Benchmark for O′3-type Na3Co2SbO6

### Curie-Weiss temperature
| source | value | notes |
|---|---|---|
| r2SCAN+U | 26 K | calculated |
| measured | -10 K | approximate, high-temperature Curie-Weiss fit, magnetic susceptibility |